DFT-LDA predicts that the AgInSTe(010) surface in Cc (4.3 Å film) has an electron affinity of 4.01 eV. BEEF-vdW predicts that a (100)-oriented surface of zinc gallium tin antimonide (ZnGaSnSb3) in Imm2 (8.8 Å film) (remark: doubtful: it includes the strain energy of another functional's geometry) has a surface energy of 0.47 J/m². PET-MAD-S 1.6 (machine-learned potential) predicts that the (110) surface of RbHgF2Br in P21/m (3.9 Å film) has a surface energy of 0.16 J/m². HSE gives a (110)-oriented surface of MgScAu2 intermetallic in Fm-3m (11.7 Å film) a work function of 3.88 eV.